Simulation summary

HISS run on Si-centred dangling bond with O₂Si back-bonds near the interface of SiO2 grown on Si(111), 1.4 Å into the amorphous SiO2 from interface 1, total charge +1, reaction: Si-H + H in a bond of the channel → bare Si + H2 (remark: one path at one site in one model; the same calculation in HSE06 missed its lab check) finished: reverse activation energy = 1.23 eV
r2SCAN+rVV10 run on Ge(100)-(2×1) passivated with one I per dimer atom (two per dimer), etch step (*Ge)2(*GeI)GeI + I(g) → (*Ge)2GeI2 + *GeI• (I• breaking the Ge-Ge dimer bond), 1.28 nm² cell (remark: this method missed its lab check on barriers; a barrierless path may exist; its electronic state is in doubt; semilocal DFT tends to lower or remove radicals' barriers; the product isn't quite the equation's) finished: activation energy of the reverse reaction, measured from an intermediate = 0.53 eV
ωB97M-V//r2SCAN+rVV10 run on AlN(10-10), with one NH2 on each top Al and one H on each top N, reaction N-AlMe(OiPr)* + NH3 + NH3 → N-Al(NH2)(OiPr)* + CH4 + NH3 (co-reactant's ligand exchange; following N-H* + AlMe2(OiPr) → N-AlMe(OiPr)* + CH4; the grafted Al is bonded to one N and one NH2 of the surface), 0.93 nm² cell (remark: r2SCAN+rVV10 missed its lab check on barriers; a higher saddle may lie on the way; the saddle covers only a later part of the step; the saddle covers only part of the step) finished: barrier for the back reaction of the adsorbed products = 2.61 eV
rev-vdW-DF2//r2SCAN+rVV10 run on GaN(0001):Cl (3 Cl per 4 top Ga), etch step *GaCl2 + *N + HF(g) + H2O(g) → *GaCl2-F + *N-H + H2O(g), where F is shared with Ga (HF splitting its H-F bond over GaCl2 and N, with H2O as the proton's relay), 1.05 nm² cell (remark: not checked against measurements; a higher saddle may lie on the way; other bonds change too; the polar slab has an unscreened field; the product isn't quite the equation's; the saddle covers only a later part of the step; the saddle covers only part of the step) finished: E_TS − E_products(ads) = 1.30 eV